α-alumina (No. 167), Zn dopant on an Al site, Q = +1, S = 1, ~C3 | HSE06 | summed spin population Σρ(Al): -0.03 electrons | summed spin population Σρ(O): 1.86 electrons | summed spin population Σρ(Zn): 0.17 electrons
baddeleyite-type hafnium oxide, Al dopant on a Hf site next to a F dopant on an O site, defect charge +1, S = 1/2, O position (3 × Hf, d_avg = 2.08 Å), ~C1 point symmetry | r2SCAN on HSE06 geometries (remark: a lower, rearranged state exists) | summed spin population Σρ(Al): 0.00 electrons | summed spin population Σρ(F): 0.00 electrons | summed spin population Σρ(Hf): -0.03 electrons | summed spin population Σρ(O): 1.03 electrons
alpha-quartz silica, Al dopant on a Si site next to a B dopant on a Si site, q = -1, S = 1/2, approximately C1 symmetry | HSE06 (remark: HSE06, which gave the structure, may spread the hole too far) | summed spin population Σρ(Al): 0.00 electrons | summed spin population Σρ(B): -0.01 electrons | summed spin population Σρ(O): 1.02 electrons | summed spin population Σρ(Si): 0.00 electrons
wurtzite AlN (P63mc), N on Al's site, charge -1, spin 1/2, about Cs symmetry | HSE06 | summed spin population Σρ(Al): 0.07 electrons | summed spin population Σρ(N): 0.92 electrons
ordered Hf0.5Zr0.5O2 (No. 7), Al dopant on a Zr site, polar orthorhombic phase, Hf and Zr in alternate (001) planes, charge +1, spin 1, about C1 symmetry | r2SCAN on HSE06 geometries (remark: a lower, rearranged state exists) | summed spin population Σρ(Al): -0.01 electrons | summed spin population Σρ(Hf): -0.04 electrons | summed spin population Σρ(O): 2.07 electrons | summed spin population Σρ(Zr): -0.01 electrons
InGaZnO4 (P2/m), Al on Zn's site next to N on O's site, Ga and Zn ordered in rows, charge +1, spin 1/2, on the O site with 2 Ga and 2 Zn at a mean 2.03 Å, about Cs symmetry | r2SCAN on HSE06 geometries | summed spin population Σρ(Al): -0.01 electrons | summed spin population Σρ(Ga): -0.02 electrons | summed spin population Σρ(In): 0.00 electrons | summed spin population Σρ(N): 0.82 electrons | summed spin population Σρ(O): 0.19 electrons | summed spin population Σρ(Zn): 0.02 electrons
diamond cubic Si (Fd-3m), Al on Si's site next to interstitial C, charge 0, spin 1/2, about C2v symmetry | HSE06 | summed spin population Σρ(Al): 0.01 electrons | summed spin population Σρ(C): 0.59 electrons | summed spin population Σρ(Si): 0.40 electrons
4H-silicon carbide, Al dopant on a Si site, S = 1/2 defect in 4H, Q = 0, occupying Si_h, ~C1 symmetry | PBEsol on HSE06 geometries (remark: the cell is far too small for this state; sensitive to the k-mesh) | summed spin population Σρ(Al): 0.01 electrons | summed spin population Σρ(C): 0.91 electrons | summed spin population Σρ(Si): 0.08 electrons